DFT results

With r2SCAN+rVV10, we obtain for the reaction Al-O + H2 → Al-H + H-O of one molecule with one Al-O bond in glassy Al3O3N (at one 1.9 Å bond picked for a low transition state, with the attacked Al bonded to 5 O, and the leaving O to 3 Al at angles of 122° and 145° to the bond, in the product) (remark: a learned potential made the glass; the molecule falls apart with no barrier) a Bader charge of the attacked Al of 2.47 e, a Bader charge of the leaving O of -1.54 e, a Bader charge of the molecule's attacking H of -0.68 e and a Bader charge of the transferred H of 0.58 e.
Calculations on the reaction Al-O + H2 → Al-H + H-O of one molecule with one Al-O bond in glassy HfAl2O5 (at one 1.82 Å bond picked as typical, with the attacked Al bonded to 5 O, and the leaving O to 3 Al at angles of 98° and 132° to the bond, at the transition state) with r2SCAN+rVV10 (remark: a learned potential made the glass; other bonds change too; the attacked bond doesn't fully break) yield a Bader charge of the attacked Al of 2.48 e, a Bader charge of the leaving O of -1.52 e, a Bader charge of the molecule's attacking H of -0.61 e and a Bader charge of the transferred H of 0.47 e.
Calculations on the reaction Al-O + HCl → Al-Cl + H-O of one molecule with one Al-O bond in glassy Zr2Al2O7 (at one 2.08 Å bond picked as typical, with the attacked Al bonded to 5 O, and the leaving O to 2 Al and 2 Zr at angles of 91°, 94° and 109° to the bond, in the product) with r2SCAN+rVV10 (remark: a learned potential made the glass; other bonds change too; the molecule falls apart with no barrier) yield a Bader charge of the attacked Al of 2.47 e, a Bader charge of the leaving O of -1.41 e, a Bader charge of the molecule's Cl of -0.81 e and a Bader charge of the transferred H of 0.61 e.
Calculations on the reaction Al-O + HF → Al-F + H-O of one molecule with one Al-O bond in glassy MgAl2O4 (at one 1.84 Å bond picked for a low transition state, with the attacked Al bonded to 5 O, and the leaving O to 2 Al and 1 Mg at angles of 94° and 141° to the bond, before the molecule comes) with r2SCAN+rVV10 (remark: a learned potential made the glass) yield a Bader charge of the attacked Al of 2.49 e and a Bader charge of the leaving O of -1.64 e.